At the r2SCAN level, an O atom (bonded to 3 In and 1 Zn at 2.07 to 2.31 Å) in amorphous InZnO_x (In/Zn = 1/2) (sample 5, generated by quenching, no defect introduced) (remark: such values missed their lab check; a learned potential made the glass) shows a NQCC C_Q for ¹⁷O of -2.46 MHz and an electric field gradient asymmetry parameter of 0.61.
At the HSE06 on r²SCAN geometries level, an O atom (bonded to 2 Ga and 1 Zn; 3.06 Å from the defect) at an O vacancy (charge +2; the missing O was bonded to 1 Ga and 2 Zn; nearest metals Zn at 1.8 Å, Ga at 2.4 Å, Zn at 2.5 Å, Zn at 2.7 Å and Ga at 2.8 Å) in In-Ga-Zn oxide (amorphous, 1:3:6 metal atomic ratio) (remark: such values missed their lab check; a learned potential made the glass; includes a lasting rearrangement of the glass) shows a NQCC C_Q for ¹⁷O of 4.56 MHz.
According to LAK on r²SCAN geometries, an O atom (bonded to 2 Ga and 1 Zn; 3.28 Å from the defect) at an O vacancy (charge 0; the missing O was bonded to 3 Ga; nearest metals Ga at 1.4 Å, Ga at 1.6 Å, Ga at 2.6 Å, Ga at 3.3 Å and Ga at 3.3 Å) in amorphous Ga-Zn oxide (Ga:Zn = 5:1) (remark: such values missed their lab check; a learned potential made the glass; includes a lasting rearrangement of the glass) has a NQCC C_Q for ¹⁷O of 4.90 MHz.
At the HSE06 on r²SCAN geometries level, an O atom (bonded to 1 In and 2 Ga; to 3 Ga without the defect; 3.79 Å from the defect) at an O vacancy holding one H (charge -1; as H on metal; the missing O was bonded to 1 In, 1 Ga and 2 Zn; nearest metals Zn at 1.9 Å, Zn at 2.0 Å, Ga at 2.2 Å, In at 2.2 Å and Ga at 3.4 Å) in In-Ga-Zn oxide (amorphous, 1:4:1 metal atomic ratio) (remark: such values missed their lab check; a learned potential made the glass; metals trap two of the electrons, and in HSE06 such forms are almost never as stable as charge +1; includes a lasting rearrangement of the glass) shows a NQCC C_Q for ¹⁷O of 5.78 MHz.
According to r2SCAN, an O atom (bonded to 2 In, 1 Ga and 1 Zn; 3.15 Å from the defect) at an O vacancy (charge 0; the missing O was bonded to 2 In and 2 Zn; nearest metals In at 1.3 Å, Zn at 2.1 Å, In at 2.4 Å, Zn at 3.1 Å and Zn at 3.1 Å) in In-Ga-Zn oxide (amorphous, 2:1:3 metal atomic ratio) (remark: such values missed their lab check; a learned potential made the glass) has a NQCC C_Q for ¹⁷O of -2.59 MHz and an electric field gradient asymmetry parameter of 0.63.
According to HSE06 on r²SCAN geometries, an O atom (bonded to 1 In and 2 Ga; 2.65 Å from the defect) at an O vacancy (charge +2; the missing O was bonded to 1 In, 1 Ga and 1 Zn; nearest metals Zn at 2.3 Å, In at 2.4 Å, Ga at 2.6 Å, In at 3.0 Å and In at 3.2 Å) in amorphous In-Ga-Zn oxide (In:Ga:Zn = 2:3:1) (remark: such values missed their lab check; a learned potential made the glass; includes a lasting rearrangement of the glass; the sign means little, as η is near 1) has a NQCC C_Q for ¹⁷O of 4.39 MHz.
According to LAK on r²SCAN geometries, an O atom (bonded to 4 Zn; to 3 Zn without the defect; 3.65 Å from the defect) at interstitial H (charge +1; as a hydroxyl; nearest metals Zn at 2.3 Å, Zn at 2.5 Å, In at 2.8 Å, In at 2.8 Å and In at 3.0 Å) in amorphous InZnO_x (In/Zn = 1/3) (remark: such values missed their lab check; a learned potential made the glass; includes a lasting rearrangement of the glass) has a NQCC C_Q for ¹⁷O of 2.15 MHz.
According to HSE06 on r²SCAN geometries, an O atom (bonded to 2 In and 2 Ga at 1.85 to 2.26 Å) in amorphous InGaO_x (In/Ga = 1/2) (sample 8, generated by quenching, no defect introduced) (remark: such values missed their lab check; a learned potential made the glass) has a NQCC C_Q for ¹⁷O of 3.11 MHz.
At the LAK on r²SCAN geometries level, an O atom (bonded to 2 In, 1 Ga and 1 Zn; to 2 In and 1 Ga without the defect; 3.61 Å from the defect) at an O vacancy holding one H (charge -1; as H on metal; the missing O was bonded to 3 In and 1 Zn; nearest metals In at 1.8 Å, In at 2.2 Å, Zn at 2.2 Å, In at 2.3 Å and Zn at 3.7 Å) in In-Ga-Zn oxide (amorphous, 2:1:2 metal atomic ratio) (remark: such values missed their lab check; a learned potential made the glass; it may ionize in a larger cell; metals trap two of the electrons, and in HSE06 such forms are almost never as stable as charge +1) shows a NQCC C_Q for ¹⁷O of 2.60 MHz.
At the LAK on r²SCAN geometries level, an O atom (bonded to 1 In and 2 Ga; 3.01 Å from the defect) at an O vacancy with one H 4.3 Å away (charge -1; as H on metal; the missing O was bonded to 1 In and 2 Ga; the metals nearest to the vacant site are Ga at 1.6 Å, Ga at 1.7 Å, In at 1.8 Å, Ga at 2.7 Å and Ga at 4.2 Å) in amorphous InGaO_x (In/Ga = 1/1) (remark: such values missed their lab check; a learned potential made the glass; metals trap two of the electrons, and in HSE06 such forms are almost never as stable as charge +1) shows a NQCC C_Q for ¹⁷O of 5.18 MHz.
According to HSE06 on r²SCAN geometries, an O atom (bonded to 4 In; 3.26 Å from the defect) at interstitial H (charge -1; as H on metal; nearest metals In at 1.8 Å, In at 1.9 Å, Zn at 2.6 Å, In at 3.2 Å and Zn at 3.5 Å) in amorphous In-Zn oxide (In:Zn = 2:1) (remark: such values missed their lab check; a learned potential made the glass; usually not the lowest form at this charge) has a NQCC C_Q for ¹⁷O of 1.63 MHz.
According to r2SCAN, an O atom (bonded to 4 In; 3.81 Å from the defect) at an O vacancy (charge +2; the missing O was bonded to 2 In and 1 Ga; nearest metals Ga at 2.6 Å, In at 2.6 Å, In at 2.8 Å, In at 3.2 Å and In at 3.4 Å) in amorphous InGaO_x (In/Ga = 2/1) (remark: such values missed their lab check; a learned potential made the glass; includes a lasting rearrangement of the glass) has a NQCC C_Q for ¹⁷O of -3.02 MHz and an electric field gradient asymmetry parameter of 0.59.
According to HSE06 on r²SCAN geometries, an O atom (bonded to 1 In and 2 Zn; 3.08 Å from the defect) at an O vacancy holding one H (charge +1; as H on metal; the missing O was bonded to 1 In and 3 Zn; nearest metals In at 1.8 Å, Zn at 2.1 Å, Zn at 2.3 Å, Zn at 3.1 Å and Zn at 3.3 Å) in amorphous In-Zn oxide (In:Zn = 1:1) (remark: such values missed their lab check; a learned potential made the glass; includes a lasting rearrangement of the glass) has a NQCC C_Q for ¹⁷O of 2.90 MHz.
At the r2SCAN level, an O atom (bonded to 3 In and 1 Zn at 2.02 to 2.28 Å) in In-Ga-Zn oxide (amorphous, 4:1:1 metal atomic ratio) (sample 6, generated by quenching, no defect introduced) (remark: such values missed their lab check; a learned potential made the glass) shows a NQCC C_Q for ¹⁷O of 2.76 MHz and an electric field gradient asymmetry parameter of 0.86.
At the HSE06 on r²SCAN geometries level, an O atom (bonded to 1 Ga and 2 Zn; 3.15 Å from the defect) at interstitial H (charge -1; as H on metal; nearest metals Zn at 1.7 Å, Ga at 1.8 Å, Ga at 2.7 Å, Zn at 2.8 Å and Zn at 3.0 Å) in amorphous GaZnO_x (Ga/Zn = 1/2) (remark: such values missed their lab check; a learned potential made the glass; usually not the lowest form at this charge; includes a lasting rearrangement of the glass) shows a NQCC C_Q for ¹⁷O of 5.53 MHz.
At the LAK on r²SCAN geometries level, an O atom (bonded to 1 In and 2 Ga; 2.79 Å from the defect) at an O vacancy (charge +2; the missing O was bonded to 1 In and 2 Ga; nearest metals Ga at 1.9 Å, In at 2.2 Å, Ga at 2.3 Å, Ga at 3.2 Å and Ga at 3.3 Å) in amorphous In-Ga oxide (In:Ga = 1:5) (remark: such values missed their lab check; a learned potential made the glass) shows a NQCC C_Q for ¹⁷O of 5.62 MHz.
At the r2SCAN level, an O atom (bonded to 2 In and 1 Ga; 3.78 Å from the defect) at an O vacancy (charge 0; the missing O was bonded to 2 In, 1 Ga and 1 Zn; nearest metals In at 1.7 Å, Ga at 1.8 Å, Zn at 2.2 Å, In at 2.4 Å and In at 3.4 Å) in In-Ga-Zn oxide (amorphous, 3:2:1 metal atomic ratio) (remark: such values missed their lab check; a learned potential made the glass) shows a NQCC C_Q for ¹⁷O of 4.85 MHz and an electric field gradient asymmetry parameter of 0.61.
According to LAK on r²SCAN geometries, an O atom (bonded to 2 Ga and 1 Zn; 2.80 Å from the defect) at an O vacancy holding one H (charge +1; as H on metal; the missing O was bonded to 2 Ga and 2 Zn; nearest metals Ga at 1.8 Å, Ga at 1.9 Å, Zn at 2.5 Å, Zn at 2.7 Å and Zn at 3.3 Å) in In-Ga-Zn oxide (amorphous, 1:1:4 metal atomic ratio) (remark: such values missed their lab check; a learned potential made the glass; includes a lasting rearrangement of the glass) has a NQCC C_Q for ¹⁷O of 5.38 MHz.
At the r2SCAN level, an O atom (bonded to 3 In and 1 Ga at 1.84 to 2.52 Å) in amorphous In-Ga oxide (In:Ga = 3:1) (defect-free, quenched sample 5) (remark: such values missed their lab check; a learned potential made the glass; the sign means little, as η is near 1) shows a NQCC C_Q for ¹⁷O of -3.47 MHz and an electric field gradient asymmetry parameter of 0.93.
At the HSE06 on r²SCAN geometries level, an O atom (bonded to 3 In and 1 Zn at 2.03 to 2.39 Å) in In-Ga-Zn oxide (amorphous, 1:1:2 metal atomic ratio) (sample 8, generated by quenching, no defect introduced) (remark: such values missed their lab check; a learned potential made the glass) shows a NQCC C_Q for ¹⁷O of 2.09 MHz.
According to r2SCAN, an O atom (bonded to 2 In and 1 Zn; 3.13 Å from the defect) at interstitial H (charge -1; as H on metal; nearest metals In at 1.9 Å, In at 1.9 Å, Ga at 3.2 Å, Ga at 3.3 Å and Ga at 3.3 Å) in In-Ga-Zn oxide (amorphous, 3:1:1 metal atomic ratio) (remark: such values missed their lab check; a learned potential made the glass; usually not the lowest form at this charge) has a NQCC C_Q for ¹⁷O of 4.96 MHz and an electric field gradient asymmetry parameter of 0.76.
According to r2SCAN, an O atom (bonded to 1 In and 2 Ga at 1.82 to 2.10 Å) (the 3rd highest in coupling of 3 such) in In-Ga-Zn oxide (amorphous, 1:2:1 metal atomic ratio) (sample 5, generated by quenching, no defect introduced) (remark: such values missed their lab check; a learned potential made the glass) has a NQCC C_Q for ¹⁷O of 3.90 MHz and an electric field gradient asymmetry parameter of 0.66.
At the LAK on r²SCAN geometries level, an O atom (bonded to 2 Ga and 1 Zn; 2.93 Å from the defect) at interstitial H (charge -1; as H on metal; nearest metals Ga at 1.5 Å, Ga at 3.3 Å, Zn at 3.3 Å, Ga at 3.3 Å and Ga at 3.4 Å) in amorphous GaZnO_x (Ga/Zn = 2/1) (remark: such values missed their lab check; a learned potential made the glass; usually not the lowest form at this charge; includes a lasting rearrangement of the glass) shows a NQCC C_Q for ¹⁷O of 5.82 MHz.
At the r2SCAN level, an O atom (bonded to 2 In and 2 Zn; 2.68 Å from the defect) at an O vacancy (charge +2; the missing O was bonded to 3 In and 1 Ga; nearest metals In at 2.0 Å, In at 2.2 Å, Ga at 2.4 Å, In at 2.8 Å and Zn at 3.6 Å) in low-density amorphous InGaZnO₄ (4.75 g/cm³) (remark: such values missed their lab check; a learned potential made the glass; includes a lasting rearrangement of the glass; the sign means little, as η is near 1) shows a NQCC C_Q for ¹⁷O of -3.68 MHz and an electric field gradient asymmetry parameter of 0.93.